| formula | space group | theory | bulk modulus [GPa] |
|---|---|---|---|
| MoOsK2O6 | P4/mmm | PET-OMat-S (machine-learned potential) | 174 |